Computed values

r2SCAN-D4/SMD//B3LYP-D4 predicts that the aqueous cleavage of the Si-O bond of Si(CH3)2(OH)-OSiH3 (a cluster model of a low-k organosilicate) by HO2⁻ (keeping its O-O bond) (3 further explicit waters, etchant at 1 mol/L, associative path) (remark: this method missed its lab check) has a G(reactant complex) − G(separated reactants) at 25 °C of -8.6 kJ/mol, a free energy of the Si–O bond-forming transition state TS1 relative to the isolated reactants at 25 °C of 39.9 kJ/mol, a ΔG(separated reactants → intermediate adduct) at 25 °C of 33.2 kJ/mol, a ΔG_TS2 relative to the free reactants (Si-O breaking, T = 25 °C) of 52.0 kJ/mol and a Gibbs energy ΔG of the post-reactive complex relative to the reactants at infinite separation (25 °C) of -0.9 kJ/mol.
r²SCAN predicts that N trapped at a vacancy of Ni in trinickel aluminide (Pm-3m, #221) (N coordinated by 5 Ni) (remark: run without spin, though r2SCAN would give the crystal moments) has a net Bader charge of nitrogen of -1.00 e and a V_Bader(N) of 8.4 Å^3.
PBEsol ΔSCF on r2SCAN geometries gives Cd on In's site next to a vacancy of P in zinc-blende InP (F-43m) (charge +2, atom: Cd with 3 P at 2.48 Å, part of the defect) (remark: such values missed their lab check, which had only other elements; one k-point can split like atoms by about 0.3 eV) a Cd 3d XPS chemical shift vs. Cd on the In site (q = -1) of 1.20 eV.
a collision-limit estimate on r2SCAN-D4//PBE0-D3(BJ) predicts that the gas-phase reaction Al(SiH3)Cl2 → AlCl2 + SiH3 (remark: not checked against measurements) has a maximum possible log10 k∞ at 200 °C, k∞ in s⁻¹ of -12.1, a maximum possible log10 k∞ at 300 °C, k∞ in s⁻¹ of -6.9 and a maximum possible log10 k∞ at 400 °C, k∞ in s⁻¹ of -3.3.
HSE06 predicts that Ga on Si's site near the interface of SiO2 on the polar faces of Al0.25Ga0.75N (2.3 Å into the amorphous SiO2 from interface 1, the metal face, (0001), of Al0.25Ga0.75N against SiO2, at a site bonded to 4 O) (remark: one site in one model; shallow levels aren't counted) has a stable defect charge at E_F − E_V = 0, with E_V that of Al0.25Ga0.75N of 1 e and a thermodynamically stable charge state at E_F = E_CBM in Al0.25Ga0.75N of -1 e.
HISS gives interstitial O near the interface of HfO2/SiO2 on Si(110) (3.3 Å into the Si from interface 1, the upper (110) face of Si against SiO2, bonded to 2 Si at charge 0) (remark: one site in one model; shallow levels aren't counted) a thermodynamically stable charge state across the entire band gap of Si of 0.00 e.
HSE06 predicts that a F–La defect pair (F_O–La_Zr) in ordered Hf0.5Zr0.5O2 (Pc, #7) (polar orthorhombic phase, Hf and Zr in alternate (001) planes, charge -1, spin 1/2, on the O site with 1 Hf and 2 Zr at a mean 2.11 Å, about C1 symmetry, nucleus: Hf with 7 O at 2.04 to 2.25 Å, 3.48 Å from the atom with the most spin) (remark: hardly checked against measurements for such a metal; this charge is never the stable one; the isotropic part lacks core polarization) has a ¹⁷⁷Hf HFC principal value A_ii (lowest in magnitude) of 10.1 MHz, a hafnium-177 hyperfine interaction tensor eigenvalue with the middle absolute value of 11.0 MHz and a ¹⁷⁷Hf principal hyperfine coupling constant (largest in magnitude) of 11.3 MHz.
HSE06 predicts that Ga on Ge's site next to N on Ge's site in diamond-cubic Ge (Fd-3m) (at the measured lattice, charge -1, spin 1/2, about C3v symmetry, nucleus: Ge with 4 Ge at 2.45 to 2.47 Å, 6.36 Å from the atom with the most spin, mean of 6 alike) (remark: the cell is far too small for this state; sensitive to the k-mesh; the isotropic part lacks core polarization) has an isotropic component of the germanium-73 hyperfine tensor of -16.7 MHz and a ⁷³Ge anisotropic hf coupling A_aniso (A∥ = A_iso + 2A_aniso) of -0.41 MHz.
r2SCAN ΔSCF on r2SCAN+rVV10 geometries predicts that an O atom (bonded to C and Si) of intact adsorbed Si(nPr)(OMe)3 on Ru(0001) surface with a 1/4 ML p(2×2) oxygen adlayer in hcp hollow sites (adsorbate coverage of 0.57 per nm²) (remark: not checked against measurements) has a core-level O 1s binding-energy shift (relative to O bonded to C and Si in gaseous Si(nPr)(OMe)3, after adding the adsorbate-free surface's work function) of 0.14 eV, an initial-state part of the O 1s shift (relative to O bonded to C and Si in gaseous Si(nPr)(OMe)3, after adding the adsorbate-free surface's work function) of 1.63 eV and a final-state (screening) part of the O 1s shift (relative to O bonded to C and Si in gaseous Si(nPr)(OMe)3, after adding the adsorbate-free surface's work function) of -1.49 eV.
PBEsol on HSE06 geometries gives Mg on Al's site next to interstitial H in θ-Al2O3 (C2/m) (charge -1, spin 1/2, on the Al site with 6 O at a mean 1.93 Å, about C1 symmetry, nucleus: Mg with 6 O at 1.97 to 2.12 Å, part of the defect, 2.52 Å from the atom with the most spin) (remark: this charge is never the stable one) a magnesium-25 quadrupole coupling constant eQV_zz/h of 5.19 MHz and a Voronoi atomic spin population ρ of -0.001 electrons.
PBE0-D3(BJ)//ωB97X-D3(BJ) predicts that the gas-phase dissociative ionization e⁻ + Mg(iPr)2 → Mg(iPr) + iPr⁺ + 2 e⁻ (remark: not checked against measurements) has a 0 K thermochemical threshold energy of 9.22 eV.
r2SCAN+rVV10 gives the P21/c monoclinic phase of HfO2 with Ce dopants occupying 12.5% of cation sites (coherent with the (001) plane of the polar phase at -2% biaxial strain, in its own most stable orientation, one SQS supercell (Hf28Ce4O64)) (remark: the monoclinic phase is strongly distorted) a ρ of 9.888 g/cm³ and an effective polar phonon frequency ω_eff of 324 cm-1.
r²SCAN predicts that a Zn atom (neighbours O at 1.97, 2.00 and 2.04 Å; H at 1.67 Å; nearest metal Zn at 2.83 Å; 1.67 Å from the defect) at an O vacancy holding one H (charge 0; as H on metal; the missing O was bonded to 1 Ga and 2 Zn; nearest metals Ga at 1.8 Å, Zn at 1.9 Å, Zn at 1.9 Å, Zn at 3.2 Å and Zn at 3.3 Å) in a-GaZnO (Ga:Zn = 1:5) (remark: a learned potential made the glass; it may ionize in a larger cell; this form is never the stable one in HSE06) has a s contribution to the local spin moment in the PAW sphere of -0.003 electrons, an on-site p spin magnetisation within the PAW radius of 0.001 electrons and a d-projected spin population within the atomic PAW sphere of 0.011 electrons.
PBEsol with a finer k-mesh on r2SCAN+rVV10 geometries predicts that a ferroelectric Pca2_1 ZrO2(001) film sandwiched between Ti-terminated TiN(111) electrodes under short-circuit conditions (8 cation planes thick, rock-salt TiN strained to fit the film, abrupt single-domain model, polarization counted from cubic fluorite, with 1/2 O removed for each outermost cation at its top interface, at the bottom electrode) (remark: the same calculation in r2SCAN+rVV10 missed its lab check; a band edge is near the Fermi level in r2SCAN+rVV10, so carriers may spill into the film; electrons in the film probably pin an interface's barrier; includes any change in the interface's bonding) has a change in electron Schottky barrier height on polarization reversal (P away from minus toward the electrode) of 0.19 eV.
RPBE//rev-vdW-DF2 predicts that the reaction Ru(EtCp)* → Ru* + (EtCp)* on Al/Ru-terminated RuAl(110) (remark: DFT didn't follow the whole path) has an activation energy from the adsorbed reactant of 2.05 eV.
r²SCAN predicts that a N–vacancy defect pair (N_O–V_Y) in cubic yttrium oxide (charge state +1, C1 symmetry) (remark: the defect has a further local mode, which wasn't calculated) has an average distance between the defect N atom and 2 neighboring O atoms of 1.371 angstrom and a total spin moment m_spin of 1 Bohr magnetons.
r2SCAN-D4/SMD//B3LYP-D4 gives aqueous-phase Zn–O bond scission by H3PO4 in the Zn(OH)(H2O)2–OSn(OH)3 cluster model of In-, Ga-, Zn- or Sn-based oxides (IGZO, ITO, etc.) (1 M etchant, 3 more waters treated explicitly, bond from the metal to the incoming group forms first) (remark: this method missed its lab check; includes the metal's uptake of water; the metal may hold too few waters; forms with a further bridge, which can be much lower, were left out) a G(reactant complex) − G(separated reactants) at 25 °C of -144.2 kJ/mol, a Gibbs energy with respect to the infinitely separated reactants of the intermediate with the bond intact and a new group other than water coordinated to the metal at 25 °C of -144.5 kJ/mol, a ΔG_TS2 relative to the free reactants (Zn-O breaking, T = 25 °C) of -129.4 kJ/mol and a Gibbs energy ΔG of the post-reactive complex relative to the reactants at infinite separation (25 °C) of -136.2 kJ/mol.
PW6B95-D3(BJ)//ωB97X-D3(BJ) gives the gas-phase ligand exchange Ti(N(CH3)2)2Cl2 + SiH3N(CH3)2 → Ti(N(CH3)2)3Cl + SiH3Cl (remark: not checked against measurements) an enthalpic barrier at 298 K from infinitely separated reactants along the singlet reaction path of 47.5 kJ/mol.
ωB97X-D3(BJ) gives the reactant complex (RC) for the abstraction CrO2Cl2(g) + CH3(g) → CrO2Cl(g) + CH3Cl(g) (spin doublet) a Cr–Cl distance (bond broken in the reaction) of 2.10 angstrom, a Mayer bond order of the Cr–Cl bond broken in the reaction of 1.04, a carbon–chlorine distance for the bond that the reaction forms of 3.33 angstrom and a Mayer bond order of the C–Cl bond formed in the reaction of 0.02.
DD-r2SCAN gives an Al–O defect pair (Al_Si–O_i) in silicon-I (overall spin moment 1 μB when the defect charge is 0, 0 μB when it is -1) (remark: one charge is never the lowest (negative U); from an extrapolated curve; such barriers missed their lab check, and real ones can be far lower) a classical barrier to electron trapping by the defect in charge state 0, from configuration-coordinate curves of 0.42 eV, an electron capture barrier from Marcus theory (initial charge state 0) of 0.75 eV, a classical barrier to hole trapping by the defect in charge state -1, from configuration-coordinate curves of 0.00 eV and a Marcus barrier height for hole trapping at the defect with charge -1 of 0.00 eV.
HSE06 predicts that interstitial Au in MgZn7Se8 (F-43m) (an ordered alloy) has a closest gold–selenium distance, charge state +1 of 2.39 angstrom and a closest gold–zinc distance, charge state 0 of 2.53 angstrom.
r²SCAN predicts that an O atom (bonded to 2 In and 1 Ga at 1.83 to 2.18 Å) in a-In–Ga–Zn–O with cation ratio In:Ga:Zn = 1:2:1 (no defects, quench #5) (remark: such values missed their lab check; a learned potential made the glass) has a nuclear quadrupole coupling constant C_Q of ¹⁷O of 4.61 MHz and an EFG asymmetry parameter η of 0.69.
rev-vdW-DF2 predicts that the reaction MoCp(NO)* → Mo(Cp)* + NO* on Mo(111) (remark: this method missed its lab check; only an estimate, as no saddle converged) has an activation energy from the adsorbed reactant of 0.23 eV.
rev-vdW-DF2 gives Co(CO)3(NO) adsorbed on Al/Co-terminated CoAl(110) precovered with 4.4 CH3 per nm² (0.91 nm² cell) (remark: this method missed its lab check on clean surfaces; the layer rearranges into a higher form than its reference, and a lower one may exist) a ΔE_ads (negative for stable adsorption) of -2.40 eV.